Task: estimate the RPBE//r²SCAN+rVV10 result for the ligand transfer F* + AlCl(CH3)2 → CH3* + AlFCl(CH3), which hands CH3 to a top Ga atom (originally bonded to 5 F) on GaF3(01-12), fivefold site (2.01 nm² surface cell) (remark: not checked against measurements).
Answer: energy of the deepest well located, relative to the separated reactants -1.81 eV and E(separated products) − E(most strongly bound state found) 1.49 eV

Task: estimate the RPBE//r²SCAN+rVV10 result for the ligand transfer F* + Sn(acac)2 → acac* + SnF(acac), which hands acac to a top Hf atom (originally bonded to 6 F) on HfF4(100) (1.52 nm² surface cell) (remark: not checked against measurements).
Answer: energy of the deepest well located, relative to the separated reactants -0.52 eV and E(separated products) − E(most strongly bound state found) -0.14 eV

Q: What does r²SCAN+rVV10 give for the ligand transfer F* + NbCl5 → Cl* + NbFCl4, which hands Cl to a top Al atom (originally bonded to 5 F) on α-AlF3(01-12) (CN = 5 site) (1.92 nm² surface cell) (remark: not checked against measurements)?
A: The energy of the deepest well located, relative to the separated reactants is -2.12 eV.

Q: What does HSE06-D3(BJ)//r²SCAN+rVV10 give for the ligand transfer F* + AlCl(CH3)2 → Cl* + AlF(CH3)2, which hands Cl to a top Ga atom (originally bonded to 3 F and 2 O) on surface-fluorinated β-Ga2O3(010), 11.6 F nm⁻² (1.37 nm² surface cell) (remark: not checked against measurements; the surface is metastable, as it has a lower form)?
A: The energy of the deepest well located, relative to the separated reactants is -3.07 eV.

Q: What does rev-vdW-DF2//r²SCAN+rVV10 give for the ligand transfer F* + Si(CH3)4 → CH3* + SiF(CH3)3, which hands CH3 to a top Ga atom (originally bonded to 3 N and 3 F) on GaN(0001) with three F for every four top Ga atoms (1.40 nm² surface cell) (remark: not checked against measurements; the polar slab has an unscreened field)?
A: The energy of the deepest well located, relative to the separated reactants is -1.91 eV.